crystal & space group & method & average Bader charge of K [e] & average Bader charge of Eu [e] & average Bader charge of Ge [e] & average Bader charge of Se [e] \\
\hline
monoclinic K2EuGeSe5 & P2_1/c, No. 14 & r2SCAN+rVV10 & 0.81 & 1.50 & 1.01 & -0.83 \\